* Cs$_3$RbCd$_2$Sn$_2$Te$_8$ [P222]: DFT-LDA harmonic mean of the directional hole effective masses 0.534 mₑ
* Lu$_4$ZrTi$_3$O$_{14}$ [R$\bar{3}$m]: OFR2 harmonic mean of the directional hole effective masses 1.358 mₑ
* MnSO$_4$ [Cmcm]: r2SCAN meta-GGA harmonic mean of the directional hole effective masses 1.291 mₑ, maximum site-projected spin moment 4.599 μB [experiment: ordered moment = 4.8 μB (orthorhombic, for Mn, 4.2 K)]
* MgCd3TeSe3 [R3m]: SCAN harmonic mean of the directional hole effective masses 0.308 mₑ, excess enthalpy over a mechanical mixture of P$\bar{4}$3m MgCd$_3$Te$_4$ and P$\bar{4}$3m MgCd$_3$Se$_4$ 11.93 meV per atom
* KIrTe$_2$ [C2/m]: DFT-LDA (remark: doubtful) harmonic mean of the directional hole effective masses 1.157 mₑ
* ZnS$_2$C$_2$O$_6$F$_6$ [R$\bar{3}$], two-dimensional (2D) nanosheet, 2 layers: r2SCAN+D3(BJ) harmonic mean of the directional hole effective masses 1.776 mₑ
* CoFCl [P21/m]: mTASK (remark: doubtful) harmonic mean of the directional hole effective masses 7.938 mₑ
* HRhS$_2$ [Pmn2$_1$]: DFT-LDA harmonic mean of the directional hole effective masses 0.804 mₑ
* AgSnCl$_3$ [R$\bar{3}$]: MGGAC harmonic mean of the directional hole effective masses 1.756 mₑ
* Zr$_3$S$_2$Se$_4$ [C2/m], two-dimensional (2D) nanosheet, 1 layer: vdW-DF harmonic mean of the directional hole effective masses 0.196 mₑ
* GaAlS$_3$ [Cmc2$_1$], two-dimensional (2D) nanosheet, 2 layers: DFT-LDA harmonic mean of the directional hole effective masses 1.746 mₑ
* rosiaite-type CaSb$_2$O$_6$: AM05 harmonic mean of the directional hole effective masses 3.350 mₑ
* Sb$_6$TeO$_{12}$ [R$\bar{3}$]: SOGGA11 (remark: doubtful) harmonic mean of the directional hole effective masses 2.083 mₑ
* Sn$_3$Si$_3$N$_8$ [Imm2]: HSE06 hybrid DFT harmonic mean of the directional hole effective masses 0.717 mₑ, Voigt–Reuss–Hill shear modulus 130.7 GPa, Young's modulus (Voigt–Reuss–Hill average) 332.8 GPa, Poisson's ratio (Voigt–Reuss–Hill average) 0.273, estimated Vickers hardness (empirical correlation) 19.73 GPa, longitudinal wave speed c$_L$ in a polycrystal 8.224 km s⁻¹
* NaAlPb$_2$O$_6$ [R3]: DFT (PBEsol) (remark: doubtful) harmonic mean of the directional hole effective masses 3.060 mₑ
* WMoS$_3$Se [P2/m], two-dimensional (2D) nanosheet, 1 layer: rVV10 (remark: doubtful) harmonic mean of the directional hole effective masses 0.534 mₑ
* YScTa$_2$O$_8$ [P2]: TASK (remark: doubtful) harmonic mean of the directional hole effective masses 2.607 mₑ
* CuSn$_2$GaO$_4$ [C2/m]: mBEEF harmonic mean of the directional hole effective masses 1.071 mₑ
* LaPbSbO$_6$ [P312]: HLE16 (remark: doubtful) harmonic mean of the directional hole effective masses 3.970 mₑ
* TiSiC$_2$ [R3m]: r2SCAN meta-GGA (remark: doubtful) harmonic mean of the directional hole effective masses 0.767 mₑ
* K$_3$Ag$_3$As$_2$ [R$\bar{3}$m]: TM harmonic mean of the directional hole effective masses 0.463 mₑ
* CsKSnF6 [P3m1]: DFT (PBEsol) (remark: doubtful) harmonic mean of the directional hole effective masses 8.403 mₑ, polycrystalline shear wave velocity 1.346 km s⁻¹, θ$_D$ from elastic constants 173.5 K
* IrPTe [Pmn2$_1$]: SOGGA harmonic mean of the directional hole effective masses 0.263 mₑ, Voigt–Reuss–Hill shear modulus 92.65 GPa, Young's modulus (Voigt–Reuss–Hill average) 235.6 GPa, Poisson's ratio (Voigt–Reuss–Hill average) 0.271, longitudinal wave speed c$_L$ in a polycrystal 5.335 km s⁻¹
* YScAl2O6 [Pmn21]: r2SCAN+D3(BJ)-ATM harmonic mean of the directional hole effective masses 1.102 mₑ, excess enthalpy over a mechanical mixture of Pnma ScAlO$_3$ and Pnma YAlO$_3$ 15.56 meV per atom
* Sn$_2$O$_3$ [C2/m], two-dimensional (2D) nanosheet, 2 layers: HISS (remark: doubtful) harmonic mean of the directional hole effective masses 1.028 mₑ
* Hf3SiO8 [Immm]: r2SCAN meta-GGA harmonic mean of the directional hole effective masses 1.714 mₑ, excess enthalpy over a mechanical mixture of P42/mnm HfO$_2$ and P42/mnm SiO$_2$ 112.4 meV per atom
* AuSnInSe$_3$ [Cmcm]: DFT-LDA harmonic mean of the directional hole effective masses 0.334 mₑ
* Cu$_2$CdGeS$_4$ [I$\bar{4}$2m]: r2SCAN meta-GGA harmonic mean of the directional hole effective masses 0.361 mₑ
* Ge2ZrF8 [C2/m], sheet, 2 layers: vdW-DF3-opt2 (remark: doubtful) harmonic mean of the directional hole effective masses 2.094 mₑ
* Ca2MgTeS2 [Immm]: r2SCAN+D3(BJ) harmonic mean of the directional hole effective masses 0.432 mₑ, median optical excitation energy 6.216 eV
* TlIn$_4$I$_5$ [Immm]: WC (remark: doubtful) harmonic mean of the directional hole effective masses 0.291 mₑ
* Bi3GaO6 [P21/c]: r2SCAN meta-GGA (remark: doubtful) harmonic mean of the directional hole effective masses 3.086 mₑ